At the r2SCAN meta-GGA level, Ga2GeS in #122 shows a band centre from the valence band top (filled shells, Ge 4p) of -2.30 eV, an electrons per atom (filled shells, S 3p) of 4.5 and a band centre from the valence band top (filled shells, S 3p) of -4.09 eV.
According to r2SCAN meta-GGA, Nd5As4O12Cl3 in #13 has an elastic constant (C46) of -4.1 GPa.
According to r2SCAN+U, Rb2Ni2TeO6 in #12 has a volume of 14.5 Å³/atom.
At the r2SCAN meta-GGA level, RaLu2F8 (radium lutetium fluoride) in #12 shows a hole mass (at 8° from [10−1]) of 3.3 m_e, a hole mass (along b) of 6.3 m_e and a hole mass (at 21° from the normal to the ab plane) of 13 m_e.
According to r2SCAN meta-GGA, the Sc-Ni-Zn compound ScNi4Zn in #216 has a reflectance (450 nm) of 49 %, a reflectance (550 nm) of 62 %, a reflectance (633 nm) of 72 % and a reflectance (650 nm) of 74 %.
According to r2SCAN meta-GGA, K3Mg2H7 (potassium magnesium hydride) in #139 has a nearest neighbours (Mg–H) of 1.99 Å and a nearest neighbours (K–H) of 2.79 Å.
According to r2SCAN meta-GGA, the Ca-Pd-In compound Ca5Pd2In in #140 (remark: metallic, and in good metals electrons carry most of the heat) has a bulk over shear modulus of 1.97, a longitudinal sound speed of 4.04 km/s, a transverse sound speed of 2.22 km/s, a mean sound speed of 2.48 km/s, a Debye temperature of 242 K and a minimum lattice thermal conductivity of 0.51 W/(m K).
At the r2SCAN+rVV10 level, Ba4SbS2 in #63 shows a log moment slope with log volume of 0.15 and a hydrostatic bulk modulus of 33.0 GPa.